crystal & symmetry & case & method & displacement of Co from the lattice site [Å] \\
\hline
AlSb & F-43m & Co on Al's site, charge -1, 3 unpaired electrons & r2SCAN & 0.01 \\